With transition-state theory on r2SCAN+rVV10 (no better than guessing on published processes), we obtain for the initial uptake of MoO2Br2 with no inhibitor on bare (001) face of TiSi2 in the C54 structure versus a-SiO2 with an areal OH density of 4.1 nm⁻² (P_prec = 10 Pa) (remark: this method missed its lab check on sticking probabilities; first steps on ideal surfaces, not a film's selectivity; one patch of a glass that a learned potential made; the limits are for a further step that takes 1 s or no time; the slab has a lower form; this approach missed its lab check on selectivity; uptake on TiSi2(001) may be too high) a lower limit of log10 of the uptake rate on TiSi2(001) over that on SiO2 (250 °C) of 2.2, a lower limit of log10 of the uptake rate on TiSi2(001) over that on SiO2 (400 °C) of 2.8, a lower limit of log10 of the uptake rate on TiSi2(001) over that on SiO2 (550 °C) of 3.2, a upper limit of log10 of the uptake rate on TiSi2(001) over that on SiO2 (250 °C) of 4.6, a upper limit of log10 of the uptake rate on TiSi2(001) over that on SiO2 (400 °C) of 4.7 and a upper limit of log10 of the uptake rate on TiSi2(001) over that on SiO2 (550 °C) of 4.7.

With PBE0-D3(BJ)//ωB97X-D3(BJ), we obtain for the electron-induced dipolar dissociation of gaseous IrO2Br into Br⁻ and IrO2⁺ (remark: not checked against measurements) a thermochemical threshold energy at 0 K of 10.36 eV.